Calculated properties

[PBE0-D3(BJ)] gaseous ReCp(C2H4)(CO)2: shortest Re–C bond distance between the central atom and a ligand = 1.893 Å, maximum Re-C distance between the central atom and its ligands = 2.303 Å, IAO partial charge of the central Re atom = 0.67 e, net Bader charge on the Re center = 1.21 e
[PBE0-D3(BJ)] gaseous ReCp(CO)2(NH3): shortest Re–C bond distance between the central atom and a ligand = 1.884 Å, maximum Re-C distance between the central atom and its ligands = 2.317 Å, interatomic distance between the central rhenium atom and the nitrogen atom of the ligand = 2.204 Å, IAO partial charge of the central Re atom = 0.56 e, net Bader charge on the Re center = 1.16 e
[PBE0-D3(BJ)] gaseous ReCp(CO)2(PF3): shortest Re–C bond distance between the central atom and a ligand = 1.906 Å, maximum Re-C distance between the central atom and its ligands = 2.302 Å, interatomic distance between the central rhenium atom and the phosphorus atom of the ligand = 2.209 Å, IAO partial charge of the central Re atom = 0.36 e, net Bader charge on the Re center = 1.02 e
[PBE0-D3(BJ)] gaseous ReMe(CO)5: shortest Re–C bond distance between the central atom and a ligand = 1.962 Å, maximum Re-C distance between the central atom and its ligands = 2.273 Å, IAO partial charge of the central Re atom = 0.48 e, net Bader charge on the Re center = 1.34 e